PBEsol run on AlGeN₂ (P6₃/mmc) finished: volume = 11 Å³/atom
PBE+D3(BJ) run on monoclinic InSe (C2/m) finished: shortest distance from In to another atom = 2.689 Å
PBEsol run on ordered Cd₀.₅Zn₀.₅O (R3m), at 8 GPa finished: change in volume = -5.901 %
GFN1-xTB (tight binding) run on ordered Ga₀.₅Al₀.₅P (R3m), R3m order with 12% unlike pairs finished: volume = 22 Å³/atom
PBE0@PBE run on ordered In₀.₂₅Ga₀.₇₅Se₀.₇₅S₀.₂₅ (P3m1) finished: calculated band gap = 2.0 eV
GFN1-xTB (tight binding) run on Ge₅Si₇ (P3m1), -1.5% biaxial strain in the (10-10) plane finished: energy relative to the unstrained cell = 5.175 meV/atom, mean in-plane stress, positive in tension = -2.382 GPa
r2SCAN run on C11b Ni₂Ta, +2.25% biaxial strain in the (100) plane (remark: without LO-TO splitting) finished: highest zone-center phonon frequency = 239 cm-1
rev-vdW-DF2 run on GeSi₂O₆ (C2) finished: mean electron effective mass = 0.51 m_e